| crystal | symmetry | case | functional | remark | result |
|---|---|---|---|---|---|
| Al3SbTe3 | No. 38 | temperature: 300 | r2SCAN+rVV10 | - | κ_L,c(300 K) from DFT (r2SCAN) + phonon BTE 2.01 W/(m K) |
| IrAgPb2 | Fm-3m | - | r2SCAN meta-GGA | - | net magnetic moment μ 0.00 μB/atom |
| PZT 75/25 | No. 6 | - | HSE06 hybrid DFT | - | formation energy per atom -2.49 eV/atom |
| ordered Mg0.5Cd0.5O | No. 166 | - | r2SCANh | - | calculated energy band gap 2.90 eV |
| ordered Mg0.5Zn0.5F2 | No. 119 | - | DD-r2SCANH with spin-orbit coupling | - | calculated energy band gap 11.11 eV |
| AgGaGe2P4 | No. 82 | - | r2SCAN meta-GGA | - | net magnetic moment μ 0.00 μB/atom |
| ordered Ge0.25Si0.75 | No. 33 | (210)-oriented surface | r2SCAN meta-GGA | - | surface formation energy 1.30 J/m2 |
| Rb4Bi4O11F | No. 123 | - | r2SCAN+rVV10 | - | elastic shear modulus 78 GPa; E 189 GPa |
| zirconium monogermanide | No. 63 | spin-orbit: if heavy | r2SCAN with the coupling to phonons | - | Sommerfeld constant from r2SCAN with any spin-orbit coupling correction included 1.66 mJ/(mol K²) |
| Hf3NiO | Cmcm | temperature: 300 | PET-OMAD, anharmonic (SCPH), static frequency at 300 K, on a structure that the potential relaxed and DFT didn't | - | lowest static optical phonon frequency at Γ (SCPH, ML potential, 300 K) 66 cm-1 |
| Li2MgCdBi2 | No. 115 | - | r2SCAN+rVV10 with the gap of HSE06, with independent particles | - | film k at 365 nm 2.29; film n at 365 nm 4.12 |
| Dy2RhAg | Fm-3m | - | r2SCAN meta-GGA | 4f levels left out | calculated energy band gap 0.00 eV |
| Cs2Au3 | Immm | (011) surface | r2SCAN+rVV10 | - | work function 1.71 eV |
| SrCeCu2O4 | C2/m | temperature: 300, grain: 50, mass of: Sr, mass: 140.0 | Boltzmann equation in the hybrid HSE06, with Sr's mass set to 140 | - | average lattice thermal conductivity at room temperature from the Boltzmann transport equation (HSE06, mass of one element changed) 10.02 W/(m K); maximum directional κ_lat at room temperature from the phonon BTE with HSE06 force constants and an artificial mass for one element 13.04 W/(m K); smallest principal value of the HSE06 BTE lattice thermal conductivity tensor at room temperature with the mass of one element artificially altered 7.91 W/(m K); κ_ph along the most conductive direction divided by κ_ph along the least conductive at room temperature (Peierls–Boltzmann equation, HSE06, one element's mass artificially changed) 1.65; HSE06-BTE mean phonon thermal conductivity κ_ph at room temperature with no isotope disorder and the mass of one element substituted 10.10 W/(m K); mean relative phonon linewidth at room temperature (BTE, HSE06, one element's mass changed) 2.20 % |
| Zr2NbReC4 | No. 194 | - | r2SCAN meta-GGA | - | net magnetic moment μ 0.00 μB/atom |
| CsSrAsO3 | P213 | temperature: 300 | HSE06 hybrid DFT | - | κ_L along the highest-κ_L direction (BTE, HSE06, 300 K) 0.63 W/(m K); average isotopically pure lattice thermal conductivity at room temperature (BTE, HSE06) 0.63 W/(m K); relative contribution of four-phonon processes to the scattering of heat-carrying modes at room temperature, from the Boltzmann transport equation with HSE06 14.7 %; Λ_50 at room temperature (phonon BTE, HSE06) 19.6 nm; lattice thermal conductivity κ_a at room temperature (Boltzmann transport, HSE06 hybrid functional) 0.63 W/(m K); b-axis lattice thermal conductivity at room temperature (HSE06, phonon BTE) 0.63 W/(m K) |